o-hafnium(IV) oxide (Pca21, orthorhombic), V_Hf defect, net spin moment: 1 μB for charge -3, 0 μB for charge -4, metastable defect configuration for charge -4 by HSE06 (remark: one charge is never the lowest (negative U)) => mass-weighted displacement ΔQ between the charge states (-3/-4) 3.72 amu^½ Å, largest displacement of an atom between the charge states (-3/-4) 0.27 Å